crystal & space group & system & functional & remark & substitution energy E_sub [eV] \\
\hline
rock-salt CrN & Fm-3m & W substituting for Cr, 1 in 16 & SevenNet-0 (machine-learned potential) & not the ground state & 0.29 \\